## ReWSeS3, nanosheet
PET-OMat-S (machine-learned potential) results
remark: doubtful: the cell and its end members may not have kept one structure
energy of mixing from WReS4 and WReSe4 as such sheets: -5.557 meV/atom